diamond cubic Si [Fd-3m], interstitial Ta, charge 0, spin 1/2, about C3v symmetry, nucleus: Si with 4 Si at 2.32 to 2.40 Å and 1 Ta at 2.52 Å, 2.52 Å from the atom with the most spin by r2SCAN on HSE06 geometries (remark: sensitive to the k-mesh; the isotropic part lacks core polarization) -> isotropic HFCC of ²⁹Si 22.1 MHz, axial component b of the ²⁹Si hyperfine tensor (A∥ = a + 2b) -2.25 MHz